Computed values

Calculations on IrFe$_{6}$Ru$_{2}$ in Immm, no. 71 with HSE06 (remark: doubtful: it includes the strain energy of another functional's geometry) yield an energy of mixing from IrRu8 and IrFe8 in the I4/mmm structure of 12.92 meV/atom.